Simulation summary

Crystal & Space group & System & Theory & Remark & Result \\
\hline
MgPSe3 & - & S substituting for Se in a sheet, 1 in 24 & DFT-LDA & - & E_vac − E_CBM 4.0 eV \\
Hf2S3Se & P21/m & - & rVV10 & - & K0 38 GPa \\
TiMo3Se2Te6 & P3m1 & - & r2SCAN+rVV10 & - & enthalpy of formation -0.5 eV per atom \\
Cd3ZnS3Te & P3m1, no. 156 & - & r2SCAN meta-GGA & - & lattice parameter a 4.178 Å; lattice constant c 13.82 Å \\
CoC4N2H4Cl2 & - & neutral carbon-on-chlorine antisite defect (CCl) in a sheet, 26-atom cell & GGA-PBEsol & doubtful & work function Φ 4.0 eV \\
Sc2SbTe & R-3m, no. 166 & neutral antimony monovacancy (VSb), 28-atom cell & HISS & - & D(E) averaged from about 0.4 eV below to about 0.4 eV above EF 0.449 states/eV per atom \\
Co2N (100) surface & Pnnm, no. 58 & 8.4 Å film & GGA-PBEsol & - & average nearest-neighbor distance ⟨dNN⟩ 1.840 Å; geometric slab thickness excluding atomic radii 7.385 Å; minimum interatomic distance 1.774 Å \\
Sc4ZrRh (110) surface & C2/m, no. 12 & 9.4 Å film & vdW-DF-cx & - & D(E) averaged from about 0.2 eV below to about 0.2 eV above EF 1.237 states/eV per atom \\
Ti3Mo2Si3 & Amm2, no. 38 & tin incorporated on the silicon sublattice (SnSi) (site 4 of 4), 8.33% Sn & GGA-PBEsol & - & D(E) averaged from about 0.4 eV below to about 0.4 eV above EF 0.757 states/eV per atom \\
CaNi2Ga2 & - & thin (100)-oriented layer, about 8 Å thick, with Li for the outermost Ca & GGA-PBEsol & - & work function Φ 4.3 eV \\
K2MnHgCl6 (110) surface & P-1, no. 2 & 3.6 Å film & r2SCAN+rVV10 & not the ground state & maximum local spin moment 4.476 μ_B \\
Fr2CdTe2 & Ibam, no. 72 & antimony incorporated on the tellurium sublattice (SbTe), 1 in 12 & r2SCAN meta-GGA & - & net spin magnetic moment per cell 1 μ_B; maximum local spin moment 0.427 μ_B \\